First-principles data

Crystal; Symmetry; Case; Method; Remark; Result
α-aluminium oxide; -; Ni interstitial defect (Ni_i), charge +2, spin 1, about S6 symmetry, nucleus: O with 4 Al at 1.90 to 2.08 Å and 1 Ni at 1.97 Å, 1.97 Å from the atom with the most spin, mean of 6 alike; r2SCAN on HSE06 geometries; in a test radical the isotropic part was over 25% off the all-electron value; "a_iso(¹⁷O) -22.5 MHz; uniaxial hyperfine constant b of the oxygen-17 nucleus (A∥ = a + 2b) -7.46 MHz"
hafnon (hafnium orthosilicate); -; Fe substitutional on Hf (Fe_Hf), charge -2, spin 2, about D2d symmetry, nucleus: O with 1 Si at 1.63 Å and 2 Hf at 2.08 to 2.32 Å, 4.56 Å from the atom with the most spin, mean of 4 alike; HSE06; -; "a_iso(¹⁷O) -0.45 MHz; uniaxial hyperfine constant b of the oxygen-17 nucleus (A∥ = a + 2b) -0.16 MHz; nuclear quadrupole coupling constant of ¹⁷O -2.85 MHz; ηQ 0.71; integrated spin magnetization in the atom's Voronoi volume 0.001 electrons; Np↑ − Np↓ in the atom's PAW sphere 0.001 electrons"
HZO; Pc; pair made of a W substitutional on Hf and a Zr vacancy defect (W_Hf–Vac_Zr), polar orthorhombic phase, Hf and Zr in alternate (001) planes, charge -1, spin 1/2, about C1 symmetry, nucleus: O with 1 Hf at 2.12 Å, 1 Zr at 2.13 Å and 1 O at 2.22 Å, with the most spin; PBEsol on HSE06 geometries; this charge is never the stable one; "a_iso(¹⁷O) -25.6 MHz; uniaxial hyperfine constant b of the oxygen-17 nucleus (A∥ = a + 2b) -102 MHz; nuclear quadrupole coupling constant of ¹⁷O -10.7 MHz; integrated spin magnetization in the atom's Voronoi volume 0.682 electrons"
m-hafnium dioxide; -; pair made of a Sn substitutional on Hf and an O self-interstitial (Sn_Hf–O_i), charge +1, spin 1/2, about C1 symmetry, nucleus: O with 1 Sn at 2.03 Å, 2 Hf at 2.08 to 2.13 Å and 1 O at 2.32 Å, 2.32 Å from the atom with the most spin; HSE06; -; "a_iso(¹⁷O) -14.4 MHz; uniaxial hyperfine constant b of the oxygen-17 nucleus (A∥ = a + 2b) -12.2 MHz; nuclear quadrupole coupling constant of ¹⁷O -4.20 MHz; ηQ 0.38; integrated spin magnetization in the atom's Voronoi volume 0.067 electrons; l = 0 projected spin population in the atom's PAW sphere 0.002 electrons"
monoclinic ZrO2; P21/c; La on Zr's site next to La on Zr's site, charge -1, spin 1/2, about C1 symmetry, nucleus: O with 2 Zr at 2.09 to 2.15 Å and 2 La at 2.39 to 2.40 Å, 2.52 Å from the atom with the most spin; r2SCAN on HSE06 geometries; "this charge is never the stable one; in a test radical the isotropic part was over 25% off the all-electron value"; "a_iso(¹⁷O) -10.0 MHz; uniaxial hyperfine constant b of the oxygen-17 nucleus (A∥ = a + 2b) -10.9 MHz"
rutile titania; -; Ru substitutional on Ti (Ru_Ti), charge +2, spin 1, about C2 symmetry, nucleus: O with 1 Ru at 1.80 Å and 2 Ti at 2.13 Å, 1.8 Å from the atom with the most spin; PBEsol on HSE06 geometries; -; "a_iso(¹⁷O) -0.94 MHz; uniaxial hyperfine constant b of the oxygen-17 nucleus (A∥ = a + 2b) -9.55 MHz; nuclear quadrupole coupling constant of ¹⁷O -3.15 MHz; integrated spin magnetization in the atom's Voronoi volume 0.110 electrons"
magnesia; -; pair made of a Ga substitutional on Mg and a Na substitutional on Mg (Ga_Mg–Na_Mg), charge -1, spin 1/2, about C2v symmetry, nucleus: O with 5 Mg at 2.05 to 2.12 Å and 1 Ga at 2.19 Å, 2.19 Å from the atom with the most spin, mean of 2 alike; DD-PBE0 on HSE06 geometries; this charge is never the stable one; "a_iso(¹⁷O) -125 MHz; uniaxial hyperfine constant b of the oxygen-17 nucleus (A∥ = a + 2b) -11.1 MHz; nuclear quadrupole coupling constant of ¹⁷O -0.98 MHz; integrated spin magnetization in the atom's Voronoi volume 0.076 electrons"
low quartz (silicon dioxide); -; pair made of a Sn substitutional on Si and a Li interstitial defect (Sn_Si–Li_i), charge 0, spin 1/2, about C1 symmetry, nucleus: O with 1 Si at 1.60 Å, 1 Li at 1.83 Å and 1 Sn at 2.11 Å, 2.11 Å from the atom with the most spin; DD-PBE0 on HSE06 geometries; -; "a_iso(¹⁷O) -138 MHz; uniaxial hyperfine constant b of the oxygen-17 nucleus (A∥ = a + 2b) -26.7 MHz; integrated spin magnetization in the atom's Voronoi volume 0.164 electrons"